Simulation summary

Hf2NbSe2Te4 (P3m1, no. 156) (+0.5% uniaxial strain along [11-20]) was studied in HSE06+D3(BJ), where its DOS within ~0.2 eV of EF equals 0.331 states/eV per atom, its E_strain equals 0.181 meV/atom and its uniaxial normal stress (compression negative) equals 0.457 GPa.

Au4Cs2KRbSe4 (Imm2, no. 44) (+2% uniaxial strain along [100], other dimensions held) was studied in DFT (r2SCAN), where its theoretical Eg equals 2.07 eV.

Within HSE06+BSE, zinc-blende BeS (-2% uniaxial strain along [001]) is found to have a lowest dipole-allowed exciton energy of 6.336 eV and a BSE refractive index at 589 nm of 2.505.

Within hybrid DFT (HSE06), ordered AlAs0.2Sb0.8 (R3m, no. 160) (at 6 GPa) (remark: without LO-TO splitting) is found to have a highest-frequency Γ mode without LO–TO splitting of 396 cm^-1.

Ag2CuGeS4 (I-4, no. 82) was studied in hybrid DFT (HSE06) (remark: doubtful: it includes the strain energy of another functional's geometry), where its ΔEf equals -0.26 eV atom⁻¹.

Within DFT (PBEsol), Heusler alloy GeRu2Ti (remark: without LO-TO splitting) is found to have a highest-frequency Γ mode without LO–TO splitting of 246 cm^-1.

Au3Ca2Ga (Pmm2, no. 25) was studied in PET-OMat-S (machine-learned potential) (remark: without LO-TO splitting), where its highest-frequency Γ mode without LO–TO splitting equals 192 cm^-1.

Within MACE-MPA-0 (machine-learned potential), Ca2LaNbO6 (R3, no. 146) (remark: without LO-TO splitting) is found to have a highest-frequency Γ mode without LO–TO splitting of 678 cm^-1.